Simulation summary

At the transition-state theory on rev-vdW-DF2//r²SCAN+rVV10 (no better than guessing on published processes) level, the initial uptake of tricarbonyl(trimethylenemethane)ruthenium after the inhibitor pyrrole (100 Pa; a full layer wherever it stays) on bare TiN(100) vs. a-SiO2, σ(OH) = 4.1 nm⁻² (p_precursor = 10 Pa) (remark: this method missed its lab check on sticking probabilities; first steps on ideal surfaces, not a film's selectivity; one patch of a glass that a learned potential made; the limits are for a further step that takes 1 s or no time; the reference surface relaxed to a lower form; the slab has a lower form; this approach missed its lab check on selectivity; uptake on SiO2 is rough; uptake on TiN(100) is rough) shows a lower limit of log10 of the uptake rate on TiN(100) over that on SiO2 (150 °C) of -18.3, a lower limit of log10 of the uptake rate on TiN(100) over that on SiO2 (250 °C) of -15.6, a lower limit of log10 of the uptake rate on TiN(100) over that on SiO2 (350 °C) of -13.2, a upper limit of log10 of the uptake rate on TiN(100) over that on SiO2 (150 °C) of -12.4, a upper limit of log10 of the uptake rate on TiN(100) over that on SiO2 (250 °C) of -8.0 and a upper limit of log10 of the uptake rate on TiN(100) over that on SiO2 (350 °C) of -4.8.